With PBEsol, we obtain for a lone aluminum adatom at a B step on Al(111) whose edge has copper in every second site (remark: the added element's arrangement is assumed) an E_step − E_terrace (adatom at the lower step edge) of -0.726 eV. With PBEsol, we obtain for a single Pd adatom at a square-microfacet (A-type) step on the Ru(0001) surface an E_step − E_terrace (adatom at the lower step edge) of -1.025 eV. With RPBE, we obtain for a single Ti adatom at a square-microfacet (A-type) step on the Pt(111) surface an E_step − E_terrace (adatom at the lower step edge) of -1.050 eV. Calculations on a single Hf adatom at a close-packed step of V(110) with PBEsol yield an E_step − E_terrace (adatom at the lower step edge) of -1.099 eV. With r²SCAN+rVV10, we obtain for an isolated Pd adatom at the B-type step (triangular microfacet) on Rh(111) (remark: the slab's magnetism may be an artefact) an E_step − E_terrace (adatom at the lower step edge) of -0.789 eV. Calculations on a single Ni adatom at a close-packed step on the W(110) surface with r²SCAN+rVV10 (remark: the slab's magnetism may be an artefact) yield an E_step − E_terrace (adatom at the lower step edge) of -0.434 eV. Calculations on a single Pt adatom at a close-packed step on the Au(100) surface with PBEsol (remark: the adatom is metastable, as it's lower once it enters or rearranges the surface) yield an E_step − E_terrace (adatom at the lower step edge) of -0.263 eV. With PBEsol, we obtain for a single Nb adatom at a square-microfacet (A-type) step on the Ag(111) surface (remark: the adatom is metastable, as it's lower once it enters or rearranges the surface) an E_step − E_terrace (adatom at the lower step edge) of -0.990 eV. Calculations on a single Sn adatom at a square-microfacet (A-type) step on the Re(0001) surface with PBEsol yield an E_step − E_terrace (adatom at the lower step edge) of -1.123 eV. With PBEsol, we obtain for a single Zn adatom at a close-packed step on the Cu(100) surface an E_step − E_terrace (adatom at the lower step edge) of -0.373 eV. Calculations on a single Cr adatom at a close-packed step on the Ni(100) surface with RPBE yield an E_step − E_terrace (adatom at the lower step edge) of -0.444 eV. Calculations on a single Sn adatom at a close-packed step on the Ir(100) surface with PBEsol yield an E_step − E_terrace (adatom at the lower step edge) of -0.183 eV. Calculations on a single Sb adatom at a close-packed step of Ta(110) with r²SCAN+rVV10 (remark: the program warned about an electronic state; the slab's magnetism may be an artefact) yield an E_step − E_terrace (adatom at the lower step edge) of -0.834 eV.